Computed values

- vacuum-separated Hf₀.₅Zr₀.₅O₂ (011) slab containing 4 cation planes and constructed from the non-centrosymmetric orthorhombic structure (space group Pca2_1), polar axis c, Hf and Zr in alternate planes, 1×2 cell, with 1 × (O²⁻ added on the positive face and O²⁻ taken off on the negative face) per 75 Å² cell, faces named by its polarization as cut: PBEsol on r2SCAN+rVV10 geometries (remark: not checked against measurements) energy of the crystal that it was cut from relative to the bulk monoclinic (P21/c) phase 55.2 meV per cation
- a free-standing (112) film of 8 cation layers cut from tetragonal (P42/nmc) ZrO2, indexed on a 3.6 × 3.6 × 5.2 Å cell, 2×1 cell, bare: LDA on r2SCAN+rVV10 geometries (remark: not checked against measurements) energy of the crystal that it was cut from relative to the bulk monoclinic (P21/c) phase 54.7 meV per cation
- a free-standing (011) film of 8 cation layers cut from polar orthorhombic (Pca21) HfO2, polar axis c, with 1 × (O replaced by NH) on each face per 37 Å² cell: HSE06 on r2SCAN+rVV10 geometries (remark: not checked against measurements) energy of the crystal that it was cut from relative to the bulk monoclinic (P21/c) phase 72.4 meV per cation